glassy AlF₃, ligand transfer F* + B(CH3)3 → CH3* + BF(CH3)2, which hands CH3 to a top Al atom (originally bonded to 5 F), 1.39 nm² supercell
functional: r2SCAN+rVV10
remark: one site of one small amorphous model
Bader charge of the reacting Al atom at the transition state: 2.60 e
Bader charge of the reacting F atom at the transition state: -0.90 e
Bader charge of the reacting B atom at the transition state: 2.14 e
Bader charge of the reacting C atom at the transition state: -0.70 e